DFT results

formula, symmetry, system, theory, remark, result
quartz (SiO2), P3_221, "F_O-F_O associate, charge -1, spin 1/2, about C1 symmetry, nucleus: F with 1 Si at 1.65 Å, part of the defect, 1.65 Å from the atom with the most spin", hybrid DFT (HSE06), this charge is never the stable one; in a test radical the isotropic part was over 25% off the all-electron value, Fermi contact hyperfine constant for ¹⁹F 5.60 MHz; axial component b of the fluorine-19 hyperfine interaction (A∥ = a_iso + 2b) 39.6 MHz
orthorhombic RhSi, Pnma, Rh-Si divacancy, DFT-PBEsol, the same calculation in r2SCAN missed its lab check on diffusion in compounds; a lower path may exist, "migration barrier along the a axis 1.40 eV; total activation enthalpy of diffusion along [100], ΔH_f + ΔH_m, at stoichiometry and 300 °C 5.02 eV; migration energy along the b axis 1.41 eV; b-axis diffusion activation energy, E_f + E_m, stoichiometric crystal at 300 °C 5.03 eV; E_m (∥ b) from the lowest metastable minimum on the path 1.20 eV; E_m along c 2.04 eV"
"GaN(0001) with 75% of the surface Ga atoms terminated by OH and 25% by H2O, after adsorption of 1.9 HCl/nm²", -, surface unit cell of 1.05 nm², r2SCAN+rVV10, "a rebuilt layer, which a real surface needn't reach; the polar slab has an unscreened field; the starting surface has a lower form", "initial-state mean Bader charge of the surface nitrogen atoms that go on to bond 1 added H -1.66 e; q_N from Bader analysis, averaged over surface N with 1 bonded added H, after modification -1.49 e; avg. N-Ga back bond length, surface before modification, intact bonds, surface N with 1 added H 1.939 Å; mean interatomic distance along intact N–Ga back bonds in the modified surface, for surface N binding 1 added H 1.946 Å"
HfCl4 on AlN(0001) with the top Al atoms 75% NH2- and 25% NH3-covered, -, "adsorbed as the whole molecule, 1.00 per square nanometre", rev-vdW-DF2//r2SCAN+rVV10, not checked against measurements; the slab has an unscreened polarization field, "adsorption energy, negative when adsorption is favourable -1.30 eV"
InGaZnO4, P2/m, "Mg on Zn's site next to interstitial O, Ga and Zn ordered in rows, charge +2, C1 symmetry, local vibrational mode: the only one", DFT (r2SCAN), -, proportion of the vibrational mode's kinetic energy localised on the oxygen of the defect 0.58; fraction of the mode's kinetic energy on one O atom 1.45 Å from the defect O atom 0.29; fraction of the mode's kinetic energy on one O atom 1.50 Å from the defect O atom 0.12
perovskite SrHfO3 with 1 Si for Hf in 8 formula units, -, "stress-free, space group R-3, pseudocubic axes a ≤ b ≤ c, single domain at 0 K and fixed strain", DFT (LDA), the same calculation in r2SCAN+rVV10 missed its lab check, lowest principal static dielectric constant 28.5; intermediate principal static dielectric constant 28.5; largest principal zero-frequency dielectric constant 51.8
50° (1 2 -5)/(-1 1 -4) asymmetric grain boundary in Os2Al3-type Ru2Al3, -, -, PBEsol + Landauer transport, the same calculation in r2SCAN missed its lab check on pure metals' clean boundaries; a form of nearly equal energy has another resistance; may not be converged, area-normalized resistance 2.83 fΩ m²; mean electron reflection probability for incidence from the (1 2 -5) grain 57.8 %; mean electron reflection probability for incidence from the (-1 1 -4) grain 57.0 %; Landauer–Büttiker conductance per unit area 0.2033 ×10¹⁵ S/m²
the reaction CH2* → CH* + H* on Mo/N-terminated β-Mo2N(001), -, -, rev-vdW-DF2, -, "r(C···H) of the scissile bond in the transition structure 1.48 Å; ν_imag of the transition state (magnitude, slab frozen) 785 cm^-1; Bader charge on the adsorbate in the transition state (net) -0.95 e; zero-point energy contribution to the forward activation barrier -0.06 eV"
CH3CH2CH3 dissociation into CH3CH2CH2 and H on NbSi2(10-12), -, -, non-spin-polarized r2SCAN+rVV10//rev-vdW-DF2 in VASP, the same calculation in rev-vdW-DF2 missed its lab check; these minima needn't be the lowest, forward reaction barrier relative to the local minimum directly before the TS 1.221 eV; reverse E_a from the product-side minimum next to the TS 1.026 eV
gaseous ReF4, -, name: rhenium tetrafluoride, r2SCAN-D4//ωB97X-D3(BJ), "the doublet is spin-contaminated, so the true gap may differ much", doublet-state electronic energy with respect to the quartet state 0.14 eV
bulk InAs (F-43m) in which 3.7% of the arsenic sites are occupied by germanium (impurity density 6.6×10²⁰ cm⁻³), -, "non-SOC calculation, ordered array of charge-neutral dopants, undoped r2SCAN+rVV10 cell parameters", DFT (r2SCAN), not checked against measurements, doping-induced shift of the lowest sublevel of the split valence band edge -0.437 eV; spectral weight in the lowest-energy level arising from valence band edge splitting 11 %; energy of the second-lowest VBM-derived level in the doped crystal relative to the undoped VBM 0.144 eV; share of the valence-band-edge spectral weight in the second-lowest split level 88 %
Pd2Si, P-62m, "N migration by the interstitial mechanism, in the fastest direction, along [001], under 1 bar of N2, as if the solution stayed dilute and no compound formed", RPBE + harmonic transition-state theory on rescaled r2SCAN geometries and vibrations, "not checked against measurements; one saddle of the network is mostly a move of host atoms, with an assumed prefactor", log₁₀ of the permeability Φ (atoms m⁻¹ s⁻¹) at 100 °C -26.6; log₁₀ of the permeability Φ (atoms m⁻¹ s⁻¹) at 400 °C -6.9; log₁₀ of the permeability Φ (atoms m⁻¹ s⁻¹) at 800 °C 2.3
"fluorinated β-Ga2O3(010), with 11.6 F per nm²", -, "reaction Ga(C2H5)* + F* + C2H6(g) → Ga(C2H5)2* + HF(g) at a top Ga atom (originally bonded to 3 F and 2 O), 1.37 nm² cell", RPBE//r2SCAN+rVV10, "not checked against measurements; a state may be metastable; the surface is metastable, as it has a lower form", reaction energy of the ligand's uptake 1.64 eV
"Ge(100)-(2×1), with one OH and one H on each dimer, and every OH on the same side of the row", -, "gain peak (mostly the symmetric C-H stretch of CH3 bonded to Si) in the infrared difference spectrum (after less before, reacting groups only, field normal to the surface, 20 cm-1 line width) of the step O-H* + SiMe3(NMe2) → O-SiMe3* + HNMe2, 1.3 nm² cell", r2SCAN+rVV10, "not checked against measurements; this method's intensities are noisy on Si and Ge, and weak ones by twofold or more; the product may have lower forms", "IR intensity gain per cell, expressed as a single line of equal peak height 1.0 km/mol"
ZnEt2 adsorbed on bare monoclinic HfO2(-111), -, "coverage 0.76 per nm², intact", HSE06-D3//r2SCAN+rVV10, not checked against measurements, "adsorption energy, negative when adsorption is favourable -1.67 eV"
amorphous Al2SiO5, -, "one He atom, at one cell's lowest site, centred 2.96 Å from the nearest atom of the undisturbed glass, closest contact He to O 2.97 Å", r2SCAN+rVV10, not checked against measurements; a learned potential made the glass, "incorporation energy E_inc (free-gas reference, negative means bound) -0.04 eV; vibrational zero-point contribution to the solution energy E_sol 0.02 eV"
"slab model of the orthorhombic Pca21 Hf0.5Zr0.5O2 (001) surface (free-standing, 6 cation layers)", -, "polar axis c, Hf and Zr in alternate planes, with 1 × (3 O replaced by 2 N) on each face per 26 Å² cell, faces named by its polarization as cut", r2SCAN on r2SCAN+rVV10 geometries, "not checked against measurements; the film left that phase as it relaxed, and what it became depends on the search; rough, as the bare film leaves this phase", "formation energy from the clean slab per 2 N substituted for 3 O (NH3 consumed, H2O released, negative if exothermic) 5.659 eV"
atomic F on the Pd(100) surface, -, "1.6 F atoms/nm², most stable site", BEEF-vdW on rescaled rev-vdW-DF2 geometries, the same calculation in rev-vdW-DF2 missed its lab check on pure metals, "adsorption energy (F taken from gaseous HF minus ½ H2, negative if exothermic) 0.28 eV"
gas-phase reaction SnCl2(SMe2) → SnCl2 + Me2S, -, -, a collision-limit estimate on PBE0-D3(BJ), not checked against measurements, "upper-bound log10 k(p→∞) at 200 °C, with k in s⁻¹ 8.2; upper-bound log10 k(p→∞) at 300 °C, with k in s⁻¹ 9.8; upper-bound log10 k(p→∞) at 400 °C, with k in s⁻¹ 11.0"
"β-Si3N4(0001) with 6.0 OH and 6.0 NH per nm², carrying the product of O-H* + MoOF4 → O-MoOF3* + HF", -, "reaction MoOF3* + H2 → MoHF3(OH)*, surface cell area 1.50 nm², p = 10 Pa", transition-state theory on r2SCAN+rVV10, "not checked against measurements; the precursor's own reaction is doubtful; the product can fall back, so it assumes a further step that takes 1 s; the slab has a lower form; with estimated vibrations", "log10 of the site-normalised net rate (s⁻¹) at 150 °C, parallel reactions not considered -26.9; log10 of the site-normalised net rate (s⁻¹) at 250 °C, parallel reactions not considered -24.0; log10 of the site-normalised net rate (s⁻¹) at 350 °C, parallel reactions not considered -22.1; log10 of the site-normalised net rate (s⁻¹) at 450 °C, parallel reactions not considered -20.6"
reaction Mo(N(CH3)2)* + O* → Mo(CH3NCH2)* + OH* on Mo(110), -, -, rev-vdW-DF2, this method puts whole depositions too far uphill, energy of reaction with all species adsorbed separately 0.35 eV
Si2H6* dissociation into SiH3SiH2* and H* on the Si-terminated C49-TiSi2(021) surface (a < c < b), -, -, harmonic transition-state theory on r2SCAN+rVV10//rev-vdW-DF2, the same calculation in rev-vdW-DF2 missed its lab check on barriers, "200 °C forward rate constant, log10(k/s⁻¹) 12.8; 300 °C forward rate constant, log10(k/s⁻¹) 12.7; 400 °C forward rate constant, log10(k/s⁻¹) 12.7; log₁₀(k_−1/s⁻¹), reverse step, per site with θ = 1 for each reacting adsorbate, T = 300 °C 2.1; reactive sticking coefficient at 300 °C (log10) -0.6"
zincblende AlP, -, "Cl_P, atoms exchanged with reservoirs of the pure elements", hybrid DFT (HSE06), not checked against measurements, "formation energy ΔE_f with the Fermi level at the center of the bandgap 0.81 eV; defect charge state q (E_F at midgap) 2 e; E_f(q = +2, E_F = E_VBM) -1.48 eV; E_f(q = +1, E_F = E_VBM) 0.31 eV; E_f(q = 0, E_F = E_VBM) 2.45 eV"
hexagonal Ru, P6_3/mmc, "relaxed [2-1-10] tensile loading at a fixed hydrostatic pressure of 4 GPa, with the pressurized crystal as the stress and strain reference", DFT-PBEsol, -, "σ_true (tension, ε = 1%) 5.25 GPa; σ_true (tension, ε = 2.5%) 12.3 GPa; σ_true (tension, ε = 5%) 21.9 GPa; σ_true (tension, ε = 7.5%) 28.6 GPa; σ_true (tension, ε = 10%) 32.6 GPa; σ_true (tension, ε = 12.5%) 33.6 GPa"
ferroelectric LiNbO3, R3c, interstitial C, DFT (r2SCAN), the spin is unsure; a lower state may be missing, no. of unpaired electrons for defect charge +4 0.0; no. of unpaired electrons for defect charge +3 1; no. of unpaired electrons for defect charge +2 0.0; no. of unpaired electrons for defect charge 0 0.0
anatase TiO2, -, "(101) film at +2% biaxial strain, space group C2/m, the ideal anatase cell's axes", r2SCAN+rVV10, not checked against measurements, lattice constant a 3.726 Å; unit-cell dimension b 3.850 Å; unit cell parameter c 9.674 Å; volume per f.u. 34.69 Å3; max. cell-angle deviation from 90° 1.4 °
"thermal ALD of Ni2Si on Ni-terminated δ-Ni2Si(100) (axes b < a < c) from Ni(Me-amd)2, then Si2Cl6, then H2", -, "doses: 10 Pa for 2 s then 100 Pa for 10 s then 100 Pa for 10 s, with 5 s purges, Me-amd: N,N'-dimethylacetamidinate", a mean-field microkinetic model on r2SCAN+rVV10//rev-vdW-DF2 (worse than guessing on published processes), "this model missed its lab check; growth from the precursor alone may be false; the precursor already loosens a ligand as it lands; the model has no sink for the precursor's carbon, so any that stays limits growth; unlimited, CVD-like growth from an endless supply of gas, off the film's composition, with solid C favoured", net growth per cycle (GPC) of Ni at 400 °C 130000 atoms/nm²; net growth per cycle (GPC) of Si at 400 °C 2.2 atoms/nm²
monoclinic ZrO2, P21/c, "Al on Zr's site, charge -1", DFT (r2SCAN), -, shortest Al–O interatomic distance 1.86 Å; Al–O stretching force constant for the nearest O atom 5.3 eV/Å²; interatomic distance r_Al–O (2nd nearest O) 1.94 Å; Al–O stretching force constant for the 2nd nearest O atom 2.1 eV/Å²; 3rd shortest Al–O interatomic distance 1.96 Å; spring constant for stretching between aluminum and the 3rd closest oxygen atom 0.6 eV/Å²
Mo3Al, Pm-3n, "F trapped at a vacancy of Mo, F next to 1 Al and 2 Mo, including the vacancy's formation, F taken from HF with release of H2, removed Mo referred to the pure element", RPBE on rescaled r2SCAN geometries, not checked against measurements, heat of solution without zero-point correction 4.27 eV; ΔE_sol (with r2SCAN ZPE correction) 4.21 eV
gas-phase dissociative electron attachment e⁻ + BMe(OH)2 → BMe(OH)⁻ + OH, -, -, PBE0-D3(BJ)//ωB97X-D3(BJ), not checked against measurements, thermochemical threshold E_th(0 K) 6.14 eV
"TaF5 on a (2×2)-O overlayer at fcc hollows on Ir(111), θ_O = 1/4 ML", -, "adsorbed as the whole molecule, 0.98 per square nanometre", r2SCAN+rVV10, a bond of the surface opens, "E_def(surface) 1.86 eV; deformation energy of the adsorbate 2.42 eV; interaction energy (E_int) of the distorted fragments, adsorbate and surface -5.81 eV; E_ads,nl (nonlocal dispersion part of the adsorption energy) -0.45 eV; ΔZPVE upon adsorption 0.02 eV; maximum adsorbate vibrational wavenumber (harmonic approximation) 803 cm^-1"
clean Si(001)-(2×1) apart from the reaction site, -, "reaction AsH* → As* + H* (decomposition of an adsorbed fragment; the group's H moves to a surface Si atom that is three or more bonds from its site) bridging neighbouring atoms of two dimers in one row (Si and Si), surface cell area 2.36 nm²", r2SCAN+rVV10, the path was followed in a higher electronic state; the reference surface relaxed to a lower form, ΔE_ZPE of the reaction 0.02 eV